Simulation summary

α-quartz SiO2(0001) with 9.7 geminal silanols per nm², C atom (in a molecule with no bond to the surface; bonded to 3 H and C; one of 2 alike) of intact adsorbed iPrOH, coverage 0.70 per nm² | PBEsol ΔSCF on r2SCAN+rVV10 geometries (remark: not checked against measurements) | core-level C 1s binding-energy shift relative to C bonded to 3 H and C in gaseous iPrOH, a mean over 2 such atoms -0.38 eV
a C vacancy near the interface of SiO2 on 4H-SiC(1-100), 1.2 Å into the 4H-SiC from interface 2, at a site bonded to 4 Si, Fermi level at the VBM of 4H-SiC, against graphite | HISS (remark: one site in one model; not checked against measurements) | formation energy of the defect with charge q = +1 3.13 eV | formation energy of the defect with charge q = 0 4.87 eV | formation energy of the defect with charge q = -1 8.26 eV
reaction AlH3(N(CH3)3)* → AlH3* + N(CH3)3* on Al-terminated RuAl(100) precovered with 2.5 (EtCp) per nm², surface cell area 1.61 nm² | rev-vdW-DF2 (remark: this method missed its lab check on clean surfaces' barriers; the layer rearranges into a higher form than its reference, and a lower one may exist; the barrier may be too high, as the path starts above the reactants' lowest state; the search may have missed a lower arrangement of the layer; only an estimate, as no saddle converged) | energy barrier for the surface reaction from the adsorbed initial state 0.59 eV
H-terminated Ge(100)-(2×1) (one H per dimer atom), recoil ejection of H from the surface, one run with a 3.262 eV kick on the outermost H atom, surface bond count 1 (H-Ge), 25° from the outward normal at a random open azimuth, 1.28 nm² surface cell at 0 K | r2SCAN molecular dynamics | upward displacement of the H atom at 2.73 fs 0.56 Å | upward displacement of the H atom at 6.02 fs 1.02 Å | upward displacement of the H atom at 12.08 fs 1.55 Å
H-terminated Si(100)-(2×1) (one H per dimer atom), etch step (*Si)2(*SiH)SnH + H(g) → (*Si)2SnH2 + *SiH• (H• breaking the Sn-Si dimer bond, from the Sn side; Sn in place of the reacting Si atom), 1.18 nm² surface cell | r2SCAN+rVV10 (remark: not checked against measurements) | energy change on forming the product from the separated reactants -0.98 eV
free-standing HfO2 slab (parent phase: non-polar orthorhombic Pbcn, orientation: (100), cation layers: 5), indices in the a, b, c = 4.9, 5.7, 5.2 Å setting, adsorbate-free | r2SCAN+rVV10 (remark: not checked against measurements; it may have no barrier to the lower form; only metastable) | specific surface energy (mean of both faces) 2.3 J m-2 | excess energy over the monoclinic bulk crystal (space group P21/c) 990.4 meV per cation | ΔE above the lowest-energy configuration found for the same film 165 meV per cation | magnitude of the vacuum potential step across the slab 0.00 eV
gallium zinc oxide (amorphous, 1 Ga per 1 Zn), O atom (neighbours Ga at 1.85 Å (which has 4 O), Ga at 1.89 Å (4 O), Ga at 1.98 Å (3 O); 3.07 Å from the defect) at an O vacancy (charge 0; the missing O was bonded to 1 Ga and 3 Zn; nearest metals Zn at 1.6 Å, Ga at 1.6 Å, Zn at 1.8 Å, Ga at 3.0 Å and Zn at 3.0 Å) | LAK ΔSCF on r2SCAN geometries (remark: not checked against measurements; a learned potential made the glass) | O 1s core-level binding energy shift relative to the O average in the defect-free film 0.37 eV
gaseous V(SH)2, name: bis(sulfanyl)vanadium | binary-encounter-Bethe (BEB) theory on Hartree-Fock orbitals with an ωB97M-V threshold (remark: not checked against measurements; its ionization threshold is unsure) | total electron-impact ionization cross section at 10 eV 0.123 Å²
tungsten carbide (WC) (space group P-6m2), Zn in solid solution, element-rich limits at μ_i = μ_i(pure element) or where a vacancy formation energy reaches zero, other compounds neglected | RPBE on r2SCAN geometries (remark: the same calculation in r2SCAN missed its lab check) | equilibrium E_a for W-vacancy-assisted diffusion from the ground-state site, W-rich 8.56 eV | activation energy for C-vacancy-mediated diffusion at equilibrium under W-rich conditions, referenced to the most stable site 6.03 eV | activation energy for W-vacancy-mediated diffusion at equilibrium under C-rich conditions, referenced to the most stable site 8.15 eV | equilibrium E_a for C-vacancy-assisted diffusion from the ground-state site, C-rich 7.25 eV
gallium zinc oxide (amorphous, 5 Ga per 1 Zn), O atom (neighbours Ga at 1.81 Å (which has 4 O), Ga at 1.82 Å (4 O), Zn at 2.09 Å (4 O)), pristine, quenched model 8, 1 eV broadening, energies calibrated against the measured ZnO peak | LAK with a full core hole on r2SCAN geometries (remark: not checked against measurements; a learned potential made the glass) | absolute height of the 1st of 2 peaks in the oxygen K-edge absorption spectrum 1.11 Mb | O K-edge XANES peak height (absolute cross section, 2nd of 2 peaks) 0.73 Mb
amorphous In-Ga-Zn oxide (In:Ga:Zn = 2:1:3), O atom (bonded to 2 In and 2 Zn at 2.00 to 2.14 Å), defect-free, quenched sample 7 | r²SCAN (remark: such values missed their lab check; a learned potential made the glass; the sign means little, as η is near 1) | electric quadrupole coupling constant C_Q of the O-17 nucleus 2.92 MHz | quadrupolar asymmetry parameter η_Q 0.97
gallium zinc oxide (amorphous, 2 Ga per 1 Zn), O atom (bonded to 2 Ga and 1 Zn at 1.85 to 2.03 Å), pristine structure from quench run 5 | HSE06 on r2SCAN geometries (remark: such values missed their lab check; a learned potential made the glass) | electric quadrupole coupling constant C_Q of the O-17 nucleus 5.30 MHz